Computed values

At the r2SCAN+rVV10 level, zero-dimensional perovskite PbCs₄Br₆ (#167) shows an effective mass of electrons in the (001) plane of 1.3 m0 and an effective electron mass in the c direction of 1.3 m0.

At the r2SCAN+rVV10 level, trigonal ScCaTlBr₆ (#163) shows an effective mass of electrons in the (001) plane of 3.3 m0 and an effective electron mass in the c direction of 2.4 m0.

At the r2SCAN level, monoclinic ZrInF₅ (#14) shows an effective electron mass in the b direction of 1.5 m0, a m_e* at 5° from c of 2.5 m0 and a m_e* (5° from a*) of 14 m0.

According to r2SCAN, triclinic TaInF₆ (#1) has an electron m* at 19° relative to [11̄1̄] of 5.1 m0, an electron m* at 10° relative to [011̄] of 5.3 m0 and an electron m* at 2° relative to [111] of 9.8 m0.